Calculated properties

hafnium disulfide (HfS2) (R-3m, rhombohedral)
functional: r²SCAN+rVV10
monolayer ionization potential: 6.71 eV
1L electron affinity: 5.08 eV
layer thickness between outermost atomic planes: 2.87 Å
monolayer strain on release from the crystal: 0.0 %
centre-to-centre layer separation in the crystal: 5.94 Å
distance of closest approach between atoms of different layers: 3.66 Å

monoclinic hafnia, V_O-La_Hf associate
functional: HSE06 hybrid DFT
total spin moment for q = +2: 1 μB
total spin moment for q = +1: 0 μB
total spin moment for q = 0: 1 μB
total spin moment for q = -1: 0 μB
total spin moment for q = -2: 1 μB

Cr0.75Nb2.25B4 (Immm), random alloy
functional: r2SCAN meta-GGA
heat of formation: -0.68 eV per atom

Zr2Au2In (P4/mbm, tetragonal), (1 1 0) surface, half a layer of In termination above Zr
functional: r2SCAN meta-GGA
directionally averaged tensile surface stress: 1.6 N/m

MgCd4S5 (R3m), self-trapped electron
functional: r²SCAN+rVV10
remark: no self-trapped carrier was found
polaron self-trapping energy: 0.00 eV

AlVO4 (P-1), (010) surface, ending in O over AlVO (out of Al2VO2), O and O, from the bulk band edges
functional: r2SCAN meta-GGA
valence band maximum below the vacuum level: 7.89 eV

Sr3AlN3 (P21/c), (10-1) surface, ending in 2 Sr over SrAl, from the bulk band edges
functional: r2SCAN meta-GGA
valence band maximum below the vacuum level: 1.85 eV

WRh3 (P63/mmc, hexagonal), (0001) surface, WRh3 termination above WRh3
functional: r2SCAN meta-GGA
directionally averaged tensile surface stress: 3.7 N/m

Ca4(CN2)N2 (Pnma), Li on Ca's site, site 4c at 0.11 0.25 0.17, in the growth that favours it most
functional: r²SCAN with HSE06 band edges
formation energy for EF in the middle of the band gap: 0.84 eV

B1 magnesium selenide, Cu_Mg center
functional: r²SCAN with HSE06 band edges
remark: further charges may be stable
emission FWHM at 300 K for electron capture in charge state 0: 0.36 eV

ruthenium (Ru), Ta as a dilute alloying solute
functional: r2SCAN meta-GGA
remark: it replaces Ru
impurity solution energy relative to its pure element: -0.73 eV
ΔH_sol at saturation: 0.34 eV
solute relaxation volume: 4.2 Å³ per solute atom
maximum binding energy between the solute and a neighbouring vacancy: 0.18 eV

tantalum borate (TaBO4) (I41/amd, tetragonal), (1 1 0) surface, 2 O termination above TaB, from the bulk band edges
functional: r2SCAN meta-GGA
valence band maximum below the vacuum level: 8.58 eV